According to r²SCAN on r²SCAN+rVV10 geometries, a Fe atom (in C4FeO4; bonded to 4 C, and to N of the surface) of the adsorbed product of the step Fe(CO)5 → Fe(CO)4* + CO on NH2/NH-terminated β-Si3N4(0001) with 6.0 NH2 nm⁻² and 6.0 NH nm⁻² (adsorbate coverage of 0.67 per nm²) (remark: the product may have lower forms) has a Bader charge of Fe (ground state) of 0.80 e.